Simulation summary

At the optB88-vdW//rev-vdW-DF2 level, the reaction Ti(N(CH3)2)2Cl2* → Ti(CH3NCH2)(N(CH3)2)Cl2* + H* on Al-terminated γ-TiAl(110) precovered with 7.3 Cl per nm² (lateral cell area: 1.37 nm²) (remark: the same calculation in rev-vdW-DF2 missed its lab check on clean surfaces' barriers; the layer has a lower arrangement that the search missed; the barrier may be too high, as the path starts above the reactants' lowest state; the surface itself rearranges; counts from the reactant's rearranged layer; the top may be too high, as its layer is in a higher form than the reactant's; the search may have missed a lower arrangement of the layer; may include a further rebuilding of the surface; the layer is metastable; the barrier may be too low, as DFT didn't follow the whole path; it binds differently on the clean surface) shows a change in apparent activation energy relative to the clean surface, both measured from the gas phase of 0.99 eV.
According to scalar-relativistic LDA, a single gas-phase pair of neutral La and Pb atoms (lowest electronic state found, relative to the separated-atom limit) (remark: not checked against measurements) has a pair potential V(r) at r = 0.4 Å of 9588.0 eV, a pair potential V(r) at r = 0.45 Å of 6745.1 eV, a pair potential V(r) at r = 0.5 Å of 4896.1 eV, a pair potential V(r) at r = 0.6 Å of 2691.0 eV, a pair potential V(r) at r = 0.7 Å of 1555.8 eV and a pair potential V(r) at r = 0.8 Å of 948.4 eV.
At the rev-vdW-DF2 level, a single In adatom on α-cristobalite SiO2(101) with 2.4 OSiMe3 and 2.4 OH per nm² (unreacted on the surface) (remark: the same calculation in r2SCAN+rVV10 missed its lab check; an atom lies within the surface) shows a single-atom adsorption strength relative to the gas-phase atom (higher = more strongly bound) of 0.56 eV.
According to HSE06, a defect pair of a Si vacancy defect and H at an interstitial site in zinc-blende SiC (most favourable atomic arrangement for each defect charge) (remark: the spin is unsure; not checked against measurements) has an Ω_rel for q = -1 with EF at the valence-band maximum of 3.1 Å^3, a relaxation volume at charge -1, Fermi level at the bottom of the conduction band of 3.5 Å^3, a strain derivative of the defect formation energy, dE_f/dε, for biaxial tension in the (001) plane, q = -1, EF at the VBM of -59 meV/%, a strain derivative of the defect formation energy for uniaxial stress along [110] (tensile strain positive), charge state -1, EF at the VBM, minimum over defect orientations of -44 meV/% and a maximum strain derivative of the defect formation energy over orientations, uniaxial tension along [110], charge state -1, Fermi level at the VBM of -19 meV/%.
According to optB88-vdW//rev-vdW-DF2, the reaction Ni(iPr-dad)2* → Ni(CH3CH(CH3)NCHCHNC(CH3)CH3)(iPr-dad)* + H* on Al/Ni-terminated NiAl(110) precovered with 1.8 CH3CH(CH2)CH3 per nm² (1.64 nm² cell, iPr-dad: 1,4-diisopropyl-1,4-diazabutadiene) (remark: the same calculation in rev-vdW-DF2 missed its lab check on clean surfaces' barriers) has a forward barrier Ea,fwd, referenced to the adsorbed reactant of 0.77 eV and a change in apparent activation energy relative to the clean surface, both measured from the gas phase of -0.07 eV.
At the PBEsol ΔSCF on r2SCAN+rVV10 geometries level, an N atom (in C4H13N2Si; bonded to 2 C and Si) of the adsorbed product of the step SiH(NMe2)3 → SiH(NMe2)2* + NMe2* on clean Ge(100)-p(2×2) with buckled dimers (θ = 0.78 nm⁻²) (remark: its lab check passed, but had no case like this; the product may have lower forms) shows a N 1s binding energy (referenced to the vacuum level of the adsorbate-free surface, calibrated to one measured line) of 404.04 eV.
According to r2SCAN+rVV10, a W atom (in Cl4W; bonded to 4 Cl, and to N and Ti of the surface) of reacted WCl6 (split into Cl4W (on N and Ti) and 2 × Cl (on Ti)) on clean TiN(100) (θ = 0.86 nm⁻²) (remark: other products may be lower) has a d_min(W–Cl) of 2.37 Å, a W-Cl bond length (max) of 2.42 Å, a r(W_ads–N_surf) of 1.99 Å, a r(W_ads–Ti_surf) of 2.70 Å and a height along the surface normal, measured from the adsorbate-free slab's topmost heavy atom of 1.9 Å.
At the r2SCAN+rVV10 level, the reaction HI(g) → I(surface) + 1/2 H2(g) on initially bare Nb(110), after adsorbing 6.5 I per nm² (0.92 nm² cell) (remark: this method missed its lab check) shows a coverage-averaged reaction energy, 0 → this coverage of -2.89 eV.
According to r2SCAN with HSE06 band edges, a substitutional Co impurity at the Nb site in ferroelectric LiNbO3 (best-case growth conditions for incorporation, μ_Co = -1.87 eV and μ_Nb = -7.72 eV with the elemental standard states as zero) (remark: an unsure finite-size correction; not checked against measurements) has a formation energy in the +5 charge state with the Fermi level at the valence band maximum of -3.37 eV.
At the r2SCAN+rVV10//rev-vdW-DF2 level, the Zn(C2H5)F* fragmentation step giving ZnF* + C2H5* on an Pt(111) slab (remark: the same calculation in rev-vdW-DF2 missed its lab check; the saddle is mainly another motion than the bond's breaking) shows a forward barrier Ea,fwd, referenced to the adsorbed reactant of 0.21 eV and an energy of the activated complex relative to the reactant in the gas phase of -1.38 eV.
At the ωB97X-D3(BJ) level, the transition state of the gas-phase ligand metathesis of TaH3Cl2 with SiH4 yielding TaH4Cl and SiH3Cl (singlet reaction channel) shows a length of the developing silicon–chlorine bond of 2.37 Å and a BO_Mayer(Si–Cl) of the forming bond of 0.64.
At the r2SCAN+rVV10//rev-vdW-DF2 level, N2H4* on cod-precovered Ru(0001) (1.3 cod/nm²) (1.59 nm² cell, cod: 1,5-cyclooctadiene) (remark: the same calculation in rev-vdW-DF2 missed its lab check on clean surfaces) shows an adsorption energy, with more negative values meaning stronger binding of -1.44 eV.
According to r2SCAN+rVV10, Pb adatom on a free-standing 1T-PtS2 monolayer with a nearest-neighbour S divacancy across the layer, one vacancy in the top and one in the bottom face (remark: this method missed its lab check; the empty opening is metastable) has a most favourable site energy, adatom on the perfect sheet taken as zero of -2.39 eV and a relative energy of the pass-through transition state (zero: adatom on pristine sheet) of -0.38 eV.
At the transition-state theory with Eckart tunneling on r2SCAN-D4//ωB97X-D3(BJ) level, the gas-phase protolysis MoH(NH2)Cp2 + NH3 → Mo(NH2)2Cp2 + H2 (remark: the same calculation in ωB97M-V missed its lab check on rates) shows a decadic logarithm of the reaction rate constant in cm³ per molecule per second at 100 °C in the high-pressure limit of -35.8, a decadic logarithm of the reaction rate constant in cm³ per molecule per second at 200 °C in the high-pressure limit of -31.1, a decadic logarithm of the reaction rate constant in cm³ per molecule per second at 300 °C in the high-pressure limit of -28.0 and a decadic logarithm of the reaction rate constant in cm³ per molecule per second at 400 °C in the high-pressure limit of -25.7.
At the HSE06 on r2SCAN geometries level, an O atom (bonded to 3 In; 3.91 Å from the defect) at an O vacancy with one H 2.9 Å away (charge -1; as H on metal; the missing O was bonded to 2 In and 2 Ga; the metals nearest to the vacant site are Zn at 0.9 Å, In at 2.2 Å, In at 2.4 Å, Ga at 2.6 Å and Zn at 3.4 Å) in non-crystalline In–Ga–Zn oxide with [In]:[Ga]:[Zn] = 2:3:1 (remark: such values missed their lab check; a learned potential made the glass; metals trap two of the electrons, and in HSE06 such forms are almost never as stable as charge +1) shows an oxygen-17 quadrupolar coupling C_Q of 4.80 MHz.
At the level of a mean-field microkinetic model on r2SCAN+rVV10//rev-vdW-DF2 (worse than guessing on published processes), thermal-mode ALD of Ni2Al3, step 1 NiCl2, step 2 Al(CH3)3, step 3 H2, on the Al-terminated Ni2Al3(10-11) growth surface (doses: 10 Pa for 2 s then 100 Pa for 10 s then 100 Pa for 10 s, with 5 s purges) (remark: this model missed its lab check; growth may be false or begin too cold, as the functionals may put it too far downhill; growth from the precursor alone may be false; self-limited growth, off the film's composition, with solid C favoured; not yet steady) shows a net Al deposition per ALD cycle at 200 °C of 0.83 atoms/nm² and a net Ni deposition per ALD cycle at 200 °C of 0.80 atoms/nm².
At the r2SCAN level, an O atom (bonded to 2 Ga and 1 Zn; 2.67 Å from the defect) at an O vacancy holding two H (charge +2; as one H on metal and a hydroxyl; the missing O was bonded to 2 Ga and 1 Zn; nearest metals Ga at 1.8 Å, Ga at 1.9 Å, Zn at 3.2 Å, Ga at 3.4 Å and Ga at 3.5 Å) in amorphous Ga-Zn oxide (Ga:Zn = 2:1) (remark: such values missed their lab check; a learned potential made the glass) shows an oxygen-17 quadrupolar coupling C_Q of 5.07 MHz and a quadrupolar asymmetry of 0.01.
At the ωB97M-V//r2SCAN+rVV10 level, the reaction Ga(HCOO)* + 2 F* → GaF2(HCOO)(g) at the added Ga atom (originally bonded to 6 F) on (01-12) surface of GaF3 with one extra GaF3 unit (A = 2.01 nm² per surface cell) (remark: not checked against measurements; a state may be metastable) shows an E_des(etch product) of 3.04 eV.
According to DD-PBE0 on HSE06 geometries, a defect pair of a substitutional Cu impurity at the Zn site and a substitutional Na impurity at the Zn site in O1 Zn1 (charge 0, spin 1, about Cs symmetry, nucleus: Zn with 4 O at 1.95 to 2.04 Å, 3.23 Å from the atom with the most spin, mean of 2 alike) (remark: the isotropic part lacks core polarization) has an a_iso(⁶⁷Zn) of -3.49 MHz and an axial component (A∥ − A_iso)/2 of the ⁶⁷Zn hyperfine tensor of -0.52 MHz.
According to ωB97X-D3(BJ), the transition state of the gas-phase abstraction Ir(acac)(CO)2 + O → Ir(CH3C(O)CHC(CH2)O)(CO)2 + OH (triplet path, step 1 of 2; acac: acetylacetonate) has a magnitude of the imaginary vibrational frequency of 1632 cm-1, a Hirshfeld group charge Q of the atoms originating from the first reactant of 0.12 e and a total spin population on the atoms of the first reactant of 0.52.
According to r2SCAN, a Ga atom (neighbours O at 1.95, 1.96, 1.99 and 2.02 Å; nearest metal Ga at 2.99 Å; 1.83 Å from the defect) with the most spin in its sphere at an O vacancy holding one H (charge 0; as H on metal; the missing O was bonded to 3 Ga; nearest metals Ga at 1.8 Å, Ga at 2.1 Å, Ga at 2.1 Å, In at 3.2 Å and Ga at 3.4 Å) in amorphous indium gallium oxide with an atomic In:Ga ratio of 1:5 (remark: a learned potential made the glass; it may ionize in a larger cell; this form is never the stable one in HSE06) has a local s spin magnetization inside the PAW sphere of 0.096 electrons, a spin-up minus spin-down p occupancy of the atom's PAW sphere of 0.067 electrons and a d-projected spin population within the atomic PAW sphere of 0.013 electrons.
According to DD-RSH-CAM, a substitutional Pd impurity at the Mg site in Mg1 Se2 Zn1 in P-4m2, no. 115 (atomically ordered alloy) (remark: less sure for a partly filled d or f shell) has a trap level Et − Ev (0/1+) of 0.81 eV, a trap depth Ec − Et (0/1+) of 2.94 eV, a trap level Et − Ev (1-/0) of 1.92 eV and a trap depth Ec − Et (1-/0) of 1.83 eV.
At the rev-vdW-DF2 level, the reaction ScCp3(g) + 1/2 Si3H8(g) → ScSi(s) + 1/2 cyclo[CH(SiH3)CHCHCHCH](g) + 5/2 CpH(g) (remark: this method missed its lab check, putting depositions too far uphill) shows a reaction energy (electronic) of 1.29 eV, a reaction free energy at 200 °C with each gas at 1 bar of 0.25 eV, a reaction free energy at 300 °C with each gas at 1 bar of 0.03 eV and a reaction free energy at 400 °C with each gas at 1 bar of -0.19 eV.
According to r2SCAN+rVV10, the band of the Mo-O stretch of O bonded to La and Mo (one mode per cell) at the reacting site after the step O-H* + MoO2Cl2 → O-MoO2Cl* + HCl on hydroxylated hexagonal La2O3(0001), with 10.0 OH per nm² (1.2 nm² cell) (remark: not checked against measurements; one of several forms of this termination; the product may have lower forms) has a surface-normal component of the infrared intensity per cell of 35 km/mol.
At the ωB97M-V//r2SCAN+rVV10 level, SiH3(NMe2) adsorbed on hydroxylated MgO(111), with 13.1 bridging OH per nm² (associative (non-dissociative) adsorption at 1.09 nm⁻²) (remark: not checked against measurements) shows an Ead (negative values indicate attraction to the surface) of -0.47 eV.
According to LDA, a two-layer stack of CdCl2 atop SnSe2 in antiparallel AbC CbA order (bottom-up stacking notation, uppercase anions, strained into a commensurate 1×1 cell) (remark: not checked against measurements) has a relative stacking energy (AbC AcB set to zero) of 53.35 meV per unit cell, a vertical distance between the nearest atomic planes of adjacent layers of 3.655 Å and a potential step ΔV (upper minus lower vacuum) of 49.2 mV.
At the collision-limit rate theory on CCSD(T)//ωB97X-D3(BJ) level, the protonolysis reaction In(CH3O)F2(g) + CH3OH(g) → In(CH3O)2F(g) + HF(g) (remark: the same calculation in ωB97M-V missed its lab check on rates; no saddle was found, and the real rate may be far lower) shows a log10 of an upper limit on the rate constant (cm³ molecule⁻¹ s⁻¹) at 100 °C in the high-pressure limit of -13.4, a log10 of an upper limit on the rate constant (cm³ molecule⁻¹ s⁻¹) at 200 °C in the high-pressure limit of -12.8, a log10 of an upper limit on the rate constant (cm³ molecule⁻¹ s⁻¹) at 300 °C in the high-pressure limit of -12.4 and a log10 of an upper limit on the rate constant (cm³ molecule⁻¹ s⁻¹) at 400 °C in the high-pressure limit of -12.2.
According to HSE06, the polar Pca2₁ phase of ZrO2 with 6.25 cat.% Sr and 6.25 cat.% W (no applied stress, one SQS realization with cell contents Zr28Sr2W2O64) has a mean static relative permittivity at constant strain of 29.7, an ε11^S (static, a = long axis) of 22.4, a static dielectric constant along b at fixed strain of 31.2 and an εcc(0) at fixed strain, c being the polar axis of 35.5.
According to DD-PBE0 on r2SCAN geometries, a single Rh interstitial in borosilicate glass containing four B per 15 Si atoms (Fermi level at the middle of the band gap) (remark: not checked against measurements; the glass is a bond-switching model) has a stable charge state q of 1 e.
According to r2SCAN+rVV10, Ga-doped wurtzite Zn0.67Mg0.33O with Ga on 4.17% of cation sites and charge-compensating vacancies on 2.08% of cation sites (no applied stress, one SQS realization with cell contents Zn29Mg16Ga2O48) (remark: not checked against measurements) has a longitudinal acoustic velocity along c (open circuit) of 6.65 km s⁻¹.
According to r2SCAN with a full core hole, an O atom (neighbours Ga at 1.81 Å (which has 4 O), Ga at 1.88 Å (5 O), In at 2.10 Å (6 O); 3.44 Å from the defect) at an O vacancy (charge 0; the missing O was bonded to 3 In and 1 Ga; nearest metals In at 1.9 Å, In at 2.1 Å, In at 2.4 Å, Ga at 2.4 Å and Ga at 3.7 Å) in non-crystalline In–Ga–Zn oxide with [In]:[Ga]:[Zn] = 3:2:1 (broadened by 1 eV, energy scale aligned to the experimental peak of ZnO) (remark: such values missed their lab check; a learned potential made the glass; it may ionize in a larger cell) has an E_onset (O K-edge, σ = 0.25 Mb) of 532.36 eV, an absorption-weighted mean photon energy ⟨E⟩ at the O K edge from 528 to 548 eV of 539.15 eV, an energy position of peak 1 of 4 in the O K-edge X-ray absorption near-edge structure of 534.0 eV, an O K-edge absorption peak energy (2nd of 4 peaks) of 537.4 eV, an energy of the 3rd of 4 absorption maxima at the oxygen K edge of 540.6 eV and a photon energy of the 4th of 4 absorption maxima at the oxygen K edge of 546.3 eV.
At the r2SCAN+rVV10 level, an O atom (bonded to N, and to Ga of the surface) of intact adsorbed N2O on clean GaN(10-10) (θ = 1.01 nm⁻²) shows an interatomic distance between bonded O and N atoms of 1.36 Å, a r(O_ads–Ga_surf) of 1.87 Å and a height along the surface normal, measured from the adsorbate-free slab's topmost heavy atom of 1.8 Å.